Calculated properties

a-HfO2/a-InGaZn4O7 interface with a nearby oxygen vacancy, d = 2.0 Å from interface 2 into a-InGaZn4O7, first shell 1 Ga / 1 In / 2 Zn, E_F = E_V (a-InGaZn4O7), μ ref. O2 molecule / HISS (remark: one site in one model; the defect moves or rebonds away from this site; includes a wider rearrangement of the stack; a lower structure may be missing; not checked against measurements) / formation energy (q = +2): -2.85 eV
SiClCH2CHCH2 on Si-terminated MnP-type RhSi(011), axes b < a < c / RPBE//rev-vdW-DF2 (remark: the same calculation in rev-vdW-DF2 missed its lab check) / formation energy referenced to gas-phase CH4, SiH4, HCl and H2: 2.09 eV
F on O's site in amorphous In-Ga-Zn oxide (In:Ga:Zn = 2:1:2), at an O site originally bonded to Zn at 2.03 Å, Zn at 2.08 Å, In at 2.11 Å, In at 2.25 Å, Fermi level at the conduction band minimum, against ½F2 and ½O2 / HSE06 (remark: a learned potential made the glass; not checked against measurements; one site in one model; includes a lasting rearrangement of the glass) / defect formation energy, q = +1: -1.38 eV
one added water molecule (whole or as two hydroxyls) in amorphous Ga-Zn oxide (Ga:Zn = 1:5), at a site beside a void where it rests at charge 0 as two hydroxyls, with O bonded to Zn at 2.02 Å, Zn at 2.03 Å, Zn at 2.22 Å, and O bonded to Zn at 1.99 Å, Zn at 2.03 Å, Zn at 2.08 Å, Fermi level at the conduction band minimum, against water vapour / HSE06 (relaxed in HSE06) (remark: a learned potential made the glass; not checked against measurements, and a related check on crystals missed; without dispersion; one site in one model; includes a lasting rearrangement of the glass) / defect formation energy, q = 0: -1.37 eV
OBO* on Mo(321) / rev-vdW-DF2 (remark: this method missed its lab check) / formation energy w.r.t. H2O(g) + BH3(g) + H2(g): -4.89 eV
H adatom on Ru(0001) precovered with 11.8 Si atoms per nm², 1.02 nm² surface supercell / rev-vdW-DF2 (remark: this method missed its lab check on clean surfaces; the surface itself rearranges; the layer rearranges into a lower form than its reference) / ΔE_form, H2(g) reference: -0.72 eV / ΔΔE_ads vs. clean surface (positive = weaker binding): -0.10 eV
O vacancy near the amorphous SiO2/amorphous InGaZnO4 interface (model 2), d = 3.4 Å from interface 2 into a-InGaZnO4, first shell 1 Ga / 1 In / 1 Zn, E_F = E_V (a-InGaZnO4), μ ref. O2 molecule / HSE06 (remark: one site in one model; includes a wider rearrangement of the stack; a lower structure may be missing; not checked against measurements) / formation energy (q = +2): -0.50 eV
NH2(ads) on Si-terminated TiSi2(111), C54 phase / r²SCAN+rVV10//rev-vdW-DF2 (remark: the same calculation in rev-vdW-DF2 missed its lab check) / formation energy referenced to gas-phase NH3 and H2: -0.83 eV
CH2C adsorbed on Ni/Si-terminated NiSi(111) / rev-vdW-DF2 (remark: this method missed its lab check) / formation energy referenced to gas-phase CH4 and H2: 1.88 eV
SiCl adsorbed on Si-terminated NiSi2(111) / RPBE//rev-vdW-DF2 (remark: the same calculation in rev-vdW-DF2 missed its lab check) / formation energy w.r.t. SiH4(g) + HCl(g) + H2(g): -0.44 eV
CH3C(N)NCO* on Cu(111) / r²SCAN+rVV10//rev-vdW-DF2 (remark: the same calculation in rev-vdW-DF2 missed its lab check) / formation energy referenced to gas-phase CH4, NH3, H2O and H2: 5.71 eV
oxygen interstitial defect in amorphous In-Ga-Zn oxide of metal composition In:Ga:Zn = 5:1:6, at a site where it rests at charge 0 as a peroxide ion, with O bonded to Zn at 2.15 Å, In at 2.26 Å, Zn at 2.45 Å, and O bonded to Zn at 2.01 Å, In at 2.23 Å, Ga at 2.32 Å, Fermi level at the conduction band minimum, against ½O2 / DD-PBE0 (remark: a learned potential made the glass; not checked against measurements, and a related check on crystals missed; one site in one model) / defect formation energy, q = 0: 0.76 eV / defect formation energy, q = -2: -0.73 eV
O interstitial defect in a low-density amorphous InGaZnO4 network (5.53 g cm⁻³), mean over sites, E_F = E_CBM, vs. ½O2 / DD-PBE0 (remark: a learned potential made the glass; not checked against measurements, and a related check on crystals missed) / defect formation energy, q = 0: 0.95 eV / defect formation energy, q = -2: -2.12 eV
HfNI adsorbed on Hf/N-terminated HfN(100) / rev-vdW-DF2 (remark: this method missed its lab check; the program warned about an electronic state) / formation energy (reference phases: Hf(s), HI(g), NH3(g), H2(g)): -2.50 eV
a-In2O3:Cl_i, for E_F at the CB minimum and ½Cl2 as the reservoir, at the position where Cl settles at charge -1 as chloride, with bond distances to In of 2.52, 2.68 and 2.81 Å / HSE06 (relaxed in HSE06) (remark: a learned potential made the glass; not checked against measurements; one site in one model; includes a lasting rearrangement of the glass) / defect formation energy, q = -1: 0.17 eV
O vacancy near an interface of the HfO2/SiO2/Si(110) stack, 2.2 Å into the amorphous SiO2 from interface 2, the first interface of SiO2 with HfO2, at a site bonded to 1 Hf + 1 Si, Fermi level at the VBM of Si, against O2 molecules / r2SCAN (remark: one site in one model; not checked against measurements) / formation energy (q = +2): 8.27 eV / formation energy (q = +1): 7.02 eV / formation energy (q = 0): 6.20 eV
substitutional fluorine impurity (F_O) in amorphous In-Ga-Zn-O of composition In:Ga:Zn = 1:1:2, in place of an O atom that was bonded to Ga at 1.84 and 1.88 Å and Zn at 1.97 Å, Fermi level at the bottom of the conduction band, with 1/2 F2 and 1/2 O2 as references / DD-PBE0 (remark: a learned potential made the glass; not checked against measurements; one site in one model) / defect formation energy, q = -1: 0.66 eV
ring-C6 adsorbed on Al-terminated γ-TiAl(110), ring-C6: a ring of bare carbon atoms / rev-vdW-DF2 (remark: this method missed its lab check; the surface itself rearranges) / formation energy referenced to gas-phase CH4 and H2: 9.69 eV
CH3CHC* on Si-terminated Mo5Si3(110) / RPBE//rev-vdW-DF2 (remark: the same calculation in rev-vdW-DF2 missed its lab check) / formation energy referenced to gas-phase CH4 and H2: 3.39 eV
interstitial C atom close to the interface between SiO2 and 4H-SiC(11-20), 0.9 Å into the amorphous SiO2 from interface 1, bonded to 1 C + 1 O at charge +2, bonded to 1 O at charge -2, Fermi level at the VBM of 4H-SiC, against graphite / HISS (remark: one site in one model; not checked against measurements) / formation energy (q = +2): -0.14 eV
HCO adsorbed on N/Ti-terminated TiN(100) / optB88-vdW//rev-vdW-DF2 (remark: the same calculation in rev-vdW-DF2 missed its lab check) / formation energy w.r.t. CH4(g) + H2O(g) + H2(g): 1.73 eV
Pt(cyclo[CH2CH2CHCHCH2CHCHCH])(CH3)2 adsorbed on Si-terminated PtSi(011) (axes b < a < c) / optB88-vdW//rev-vdW-DF2 (remark: the same calculation in rev-vdW-DF2 missed its lab check) / formation energy referenced to solid Pt and gas-phase CH4 and H2: 7.93 eV
SiH3SiH2 on the Si-terminated IrSi(011) surface (axes b < a < c) / rev-vdW-DF2 (remark: this method missed its lab check; an adsorbate has partly split) / formation energy referenced to gas-phase SiH4 and H2: -2.03 eV
CH3C(CH)CH adsorbed on Si-terminated Mo3Si(110) / optB88-vdW//rev-vdW-DF2 (remark: the same calculation in rev-vdW-DF2 missed its lab check) / formation energy referenced to gas-phase CH4 and H2: 3.19 eV